First-principles data

Within r²SCAN, amorphous InGaZnO4 containing an H_i defect (charge -1, with H bonded to Zn at 1.75 Å, In at 1.85 Å, and 2.37 Å from the nearest O) (remark: a learned potential made the glass; this method's wavenumbers just missed their lab check) is found to have a highest hydrogen mode frequency, harmonic of 1514 cm-1 and a Bader net charge on hydrogen of -0.45 e.